Calculated properties

We ran r2SCAN ΔSCF on r2SCAN+rVV10 geometries on a surface Ir atom (bonded to 9 Ir, and to Mo of the adsorbate; 0.1 Å above the adsorbate-free surface's top heavy atom) beside reacted MoOCl4 (split into Cl3MoO (on Ir) and Cl (on Ir)) on uncovered (111) face of iridium (surface concentration Γ = 0.98 nm⁻²) (remark: its lab check passed, but had no case like this; other products may be lower) and found that its BE(Ir 4f7/2) relative to the Fermi edge with single-line experimental calibration is 60.70 eV, its Ir 4f7/2 relative binding energy (substrate line set to zero) is -0.10 eV, its Ir 4f7/2 initial-state shift vs. the substrate line is -0.25 eV and its final-state contribution to the Ir 4f7/2 core-level shift relative to the substrate peak is 0.15 eV.